Computed values

According to DFT (PBE), a neutral Hg-on-S antisite (next to 4 Zn) in HgZn2S3 in P63mc (36-atom cell) (remark: doubtful) has a total spin moment per cell of 0.122 μB and a max. atomic spin moment m_s of 0.009 μB. According to DFT (PBE), Cd_Na (site 1 of 4) in Na₆Cl₅Br in #10 (1 of 12 replaced) has a total spin moment per cell of 0.924 μB and a max. atomic spin moment m_s of 0.323 μB. According to DFT (PBEsol), neutral Vac_F (site 3 of 3) in RbKAl₂F₈ in #65 (simulation box of 24 atoms) has a total spin moment per cell of 1 μB and a max. atomic spin moment m_s of 0.027 μB. At the TASK level, neutral Hᵢ in zincblende GaP in #216 (simulation box of 32 atoms) shows a total spin moment per cell of 1 μB and a max. atomic spin moment m_s of 0.169 μB.